We ran HSE06 on MgHfZn2 [Fm-3m] and found that its N(E) within ~0.4 eV of EF is 0.267 states/eV per atom. When Ti substituting for Zr in ZrNbSi2As2 [P4mm] (1 in 4) is calculated with r2SCAN-L, the N(E) within ~0.4 eV of EF is 0.289 states/eV per atom. We ran HSE06 on In6Al2N5P3 [Cm, no. 8] and found that its N(E) within ~0.4 eV of EF is 0.022 states/eV per atom. When intermetallic CaTi2In2Ga2 [Imm2, no. 44] is calculated with PBEsol, the N(E) within ~0.4 eV of EF is 0.778 states/eV per atom, the G_Hill is 47.23 GPa, the VRH-averaged elastic modulus E is 118.8 GPa, the highest Γ-point phonon frequency of the simulation cell is 256.5 cm^-1, the alloy formation enthalpy from the I4/mmm parent compounds CaTi2Ga4 and CaTi2In4 is 31.92 meV per atom and the polycrystalline Poisson's ratio ν (Hill average) is 0.258. When a neutral native Ti interstitial in titanium nitride Ti6N [P-31m, no. 162] (28-atom cell) is calculated with r2SCAN, the N(E) within ~0.4 eV of EF is 0.849 states/eV per atom. We ran HISS on a Pb atom occupying a Ru lattice site in L12 NbRu3 (1 in 24) and found that its N(E) within ~0.4 eV of EF is 0.705 states/eV per atom. We ran r2SCAN+rVV10 on a neutral Mo-on-W antisite defect in tungsten molybdenum rhenium sulfide W2MoReS8 [Imm2, no. 44] (24-atom cell) and found that its N(E) within ~0.4 eV of EF is 0.236 states/eV per atom. We ran r2SCAN+D3(BJ)-ATM on a Cd atom occupying a Ga lattice site (site 1 of 3) in intermetallic La4Ga3Sn [Pmm2, no. 25] (1 in 12) and found that its N(E) within ~0.4 eV of EF is 0.891 states/eV per atom. We ran HSE03 on a Cd atom occupying an Al lattice site in intermetallic Ba2CaPt7Al2 [C2/m, no. 12] (1 in 6) and found that its N(E) within ~0.4 eV of EF is 0.329 states/eV per atom. When intermetallic Hf6RuIn2 [P-62m, no. 189] is calculated with HSE06, the N(E) within ~0.4 eV of EF is 0.753 states/eV per atom. When a neutral Pt-on-Si antisite defect (site 1 of 3) in calcium platinum palladium silicide Ca2PtPd3Si4 [P-4m2, no. 115] (40-atom cell) is calculated with SCAN+rVV10, the N(E) within ~0.4 eV of EF is 0.444 states/eV per atom. When a Mo atom occupying a Ti lattice site (site 1 of 3) in intermetallic Ti4CoCu3 [P4mm, no. 99] (1 in 16) is calculated with PBEsol, the N(E) within ~0.4 eV of EF is 0.810 states/eV per atom. We ran TM on a neutral Sc vacancy (8-fold site) in intermetallic Sc3Pt2Au [P4/mmm, no. 123] (24-atom cell) and found that its N(E) within ~0.4 eV of EF is 0.597 states/eV per atom. We ran HSE12s on the indium gold antimonide InAu5Sb2 [P21/m, no. 11] and found that its N(E) within ~0.4 eV of EF is 0.298 states/eV per atom. When the scandium manganese carbide Sc3MnC3 [Cmcm, no. 63] is calculated with BEEF-vdW, the N(E) within ~0.4 eV of EF is 0.564 states/eV per atom. We ran vdW-DF-C09 on Pt substituting for Ni in Ni3In [P63/mmc] (1 in 18) and found that its N(E) within ~0.4 eV of EF is 1.190 states/eV per atom, its electron spin polarization in an energy window around EF is -17.29 % and its maximum site-projected spin moment is 0.187 μ_B. When intermetallic NbRh [P4/mmm, no. 123] is calculated with HSEsol, the N(E) within ~0.4 eV of EF is 0.732 states/eV per atom. When Ta3Mo2 [R-3m] is calculated with LDA, the N(E) within ~0.4 eV of EF is 0.749 states/eV per atom. We ran PBEsol on ordered Sn0.3125Ge0.5625Si0.125 [Cm, no. 8] and found that its N(E) within ~0.4 eV of EF is 0.121 states/eV per atom. When intermetallic Sc4IrZn3 [P4/mmm, no. 123] is calculated with HSE12, the N(E) within ~0.4 eV of EF is 0.422 states/eV per atom. When a Cr atom occupying a Fe lattice site (next to 9 Fe and 3 Ni) in intermetallic FeCo2Ni [P3m1, no. 156] (16.7% Cr) is calculated with r2SCAN, the N(E) within ~0.4 eV of EF is 0.812 states/eV per atom, the electron spin polarization in an energy window around EF is -57.24 %, the total spin magnetic moment of the cell is 38.33 μ_B and the maximum site-projected spin moment is 2.823 μ_B. We ran r2SCAN+SOC on a Pb atom occupying a Ti lattice site (site 3 of 3) in hafnium titanium nitride Hf2Ti5N7 [R-3m, no. 166] (20% Pb) and found that its N(E) within ~0.4 eV of EF is 0.283 states/eV per atom. We ran LDA on a neutral Mg vacancy (site 2 of 3) in intermetallic Mg5Rh6Bi [C2/m, no. 12] (36-atom cell) and found that its N(E) within ~0.4 eV of EF is 0.528 states/eV per atom. When ScAgZnAl [F-43m] is calculated with PBEsol, the N(E) within ~0.4 eV of EF is 0.316 states/eV per atom.